crystal	system	method	remark	core-level C 1s binding energy (from the vacuum level of the adsorbate-free surface, calibrated to one measured line) [eV]
α-cristobalite SiO2(101) slab with single (Q3) silanols at a coverage of 4.9 nm⁻²	C atom (in C13H17Hf; bonded to H, 2 C and Hf; one of 8 alike) of the adsorbed product of the step O-H* + Hf(MeCp)2Me(OMe) → O-Hf(MeCp)2Me* + MeOH, at a coverage of 0.61/nm²	PBEsol ΔSCF on r2SCAN+rVV10 geometries	its lab check passed, but had no case like this; the product may have lower forms	290.07